| crystal | symmetry | system | functional | remark | Ir–O nearest-neighbour bond length for charge -1 [Å] | magnitude of the Ir displacement from its lattice site for defect charge -1 [Å] |
|---|---|---|---|---|---|---|
| α-TeO2 | P41212 | substitutional Ir on the Te site | r2SCAN meta-GGA | this charge state isn't settled | 1.97 | 0.21 |